| crystal | space group | functional | remark | result | experiment |
|---|---|---|---|---|---|
| In2TeSe4 | I4/m | r2SCAN+rVV10 | - | ρ_calc 5.59 g/cm^3; formation energy ΔEcp relative to the most competing phases -4 meV/atom; E_coh per atom 3.13 eV/atom | - |
| Sc4TaRu5 (1 0 5) | P4/mmm | r2SCAN meta-GGA | - | work function Φ 4.14 eV | - |
| Ca2ZnIrO6 (1 1 -3) | P2_1/c | r2SCAN meta-GGA | - | surface energy σ 1.16 J/m2 | - |
| C12A7 electride | I-43d | r2SCAN meta-GGA | with most of the surface rearranged | elongation of the equilibrium morphology 1; equilibrium crystal shape (ECS) flatness 1; Wulff-averaged surface energy 1.131 J/m2; formation energy E_f of 5 nm NPs -3.144 eV/atom; equilibrium crystal shape (ECS) sphericity Ψ 0.97 | - |
| Hf6Pt7Al16 | Fm-3m | r2SCAN meta-GGA | - | volume 16.1 Å^3/atom | - |
| ZnSe | P63mc | r2SCAN+rVV10 | - | CBM effective mass 0.13 mₑ | ZnSe (zincblende, F-43m): electron mass 0.14 m_e (300 K) |
| LaPt5Si3 | Cmcm | r2SCAN meta-GGA | - | heat of formation -0.97 eV/atom | - |
| KAg23S8F8 | P1 | r2SCAN meta-GGA | - | ρ_calc 6.81 g/cm^3; formation energy ΔEcp relative to the most competing phases 14 meV/atom; E_coh per atom 3.07 eV/atom | - |
| ScHf15N8 | Imm2 | r2SCAN meta-GGA | - | volume 15.4 Å^3/atom | - |
| Ti2TcCo | Fm-3m | r2SCAN meta-GGA | - | G 99 GPa; Young's modulus of elasticity 253 GPa | - |
| Sr4Hf3O10 | I4/mmm | r2SCAN meta-GGA | - | heat of formation -3.54 eV/atom | - |
| L21 ScCo2Ge | - | r2SCAN meta-GGA | - | average energy of a set of vacancies 0.68 eV | - |